- MgCl₂(101̄4) facet, ligand transfer Cl* + CF3COOH → CF3COO* + HCl, which hands CF3COO to a top Mg atom (originally bonded to 5 Cl), surface area of 1.56 nm² per cell: rev-vdW-DF2//r2SCAN+rVV10 (remark: not checked against measurements) adsorption energy before reaction (negative if bound) -0.92 eV, reaction energy (from the separated reactants to the separated products) -0.07 eV, reaction energy (from the separated reactants to the adsorbed products, before desorption) -0.39 eV, desorption energy of the gaseous product 0.32 eV, reaction energy (from the separated reactants to the separated products, in the surface's lowest form found) -0.11 eV
- second intermediate species in Si–N bond rupture via NH₃ attack on Si(NHSiH₃)₃-NH₂ (a molecular model of silicon nitride) in water, 3 further explicit waters, etchant at 1 mol/L, associative path; at this point: adduct: ωB97M-V/SMD//B3LYP-D4 Si-N Wiberg bond order (bond to the leaving group) 0.35, intrinsic atomic orbital charge on the central Si 1.71 e, intrinsic atomic orbital charge on the leaving N -0.77 e, Si-O Wiberg bond order (new bond) 0.67
- Mg-doped rock-salt SrO (4 Mg replacing Sr in 16 formula units), single stress-free SQS, space group P1, pseudocubic axes a ≤ b ≤ c, single-domain response at 0 K and constant strain: PBEsol (remark: the same calculation in r2SCAN+rVV10 missed its lab check) mean static permittivity 24.1, static permittivity along a 32.8, static permittivity along b 18.2, static permittivity along c 21.1
- amorphous ZrF₄ model, reaction Zr* + 4 F* + NH3(g) → Zr vacancy + ZrF4(NH3)(g) at a top Zr atom (originally bonded to 6 F), surface area of 1.39 nm² per cell: RPBE//r2SCAN+rVV10 (remark: not checked against measurements; one site of one small amorphous model) overall reaction energy per atom removed 0.65 eV
- amorphous-phase TeO₂, reaction Te-O + HF → Te-F + H-O of one molecule with one Te-O bond, at one 1.84 Å bond picked for a low transition state and for a low product, with the attacked Te bonded to 3 O, and the leaving O to 1 Te: r2SCAN on r2SCAN+rVV10 geometries (remark: the same calculation in r2SCAN+rVV10 missed its lab check on reaction energies; a learned potential made the glass; the molecule splits at another bond first; the attacked bond doesn't fully break) reaction energy (from the free gas and the empty glass, negative if favourable) -1.01 eV
- NH₂/H-terminated Si(100)-(2×1) (one of each per dimer, all NH₂ on the same side of the dimer row), F atom (bonded to Si of the surface; one of 2 alike) of reacted SF6 (split into F4S (with no bond to the surface) and 2 × F (on Si)), coverage = 0.85/nm2: r2SCAN ΔSCF on r2SCAN+rVV10 geometries (remark: its lab check passed, but had no case like this; other products may be lower) core-level F 1s binding energy (from the vacuum level of the adsorbate-free surface, calibrated to one measured line) 689.89 eV
- gas-phase dissociation NbO(OH)(OiPr)2 → NbO(OiPr)2 + OH: r2SCAN-D4//ωB97X-D3(BJ) (remark: not checked against measurements) bond dissociation energy at 0 K 5.07 eV
- a shorted capacitor of wurtzite Al0.67Sc0.33N (0001) between Ti-ended TiN(111) electrodes, 8 cation planes thick, ordered alloy with zigzag chains of the rarer cation, rock-salt TiN strained to fit the film, single domain, with Y in place of all the outermost cations at its top interface, polarized toward the top interface, at the interface that the polarization points toward: r2SCAN+rVV10 (remark: not checked against measurements; the electrode is strained by up to 5.6%; an interface reacted) distance from the film's outermost cations to the electrode's first plane 2.87 Å, buckling of the electrode's first plane 0.19 Å, Bader charge of the nearer half of the electrode 5.83 e/nm², mean Bader charge of the film's outermost N -1.83 e, greatest height of the film's N beyond its outermost cations 1.53 Å
- amorphous-phase AlN, reaction Al-N + CH3OH → Al-OCH3 + H-N of one molecule with one Al-N bond, attack at the Al of one AlN4 unit, 1.87 Å bond taken as typical, leaving N shared by 3 Al at 110° and 114° to this bond: r2SCAN+rVV10 (remark: this method missed its lab check on reaction energies; a learned potential made the glass; other bonds change too; the search is unsure in glasses with a metal; the molecule splits at another bond first; the attacked bond doesn't fully break) reaction energy (from the free gas and the empty glass, negative if favourable) 4.10 eV
- amorphous-phase Zn₂SiO₄, reaction Zn-O + H2 → Zn-H + H-O of one molecule with one Zn-O bond, at one 3.4 Å bond picked for a low transition state, with the attacked Zn bonded to 3 O, and the leaving O to 1 Si and 1 Zn at angles of 107° and 120° to the bond, with the molecule beside it, before it reacts: r2SCAN+rVV10 (remark: a learned potential made the glass; other bonds change too) Bader charge of the attacked Zn 1.31 e, Bader charge of the leaving O -1.51 e, Bader charge of the molecule's attacking H -0.03 e, Bader charge of the transferred H 0.04 e
- monoclinic ZrO2 (space group P21/c), F on O's site next to Ge on Zr's site, charge 0, spin 1/2, on the O site with 3 Zr at a mean 2.09 Å, about C1 symmetry, nucleus: Zr with 7 O at 2.06 to 2.28 Å, 3.74 Å from the atom with the most spin: PBEsol on HSE06 geometries (remark: this charge is never the stable one; the isotropic part lacks core polarization) axial ⁹¹Zr hyperfine coupling b (A∥ = a + 2b) -0.76 MHz
- the gas-phase ligand exchange Cu(Me-amd) + AlH3 → CuH + AlH2(Me-amd), Me-amd: N,N'-dimethylacetamidinate: ωB97X-D3(BJ) reaction entropy at 298 K and 1 bar -14.6 J/(mol K)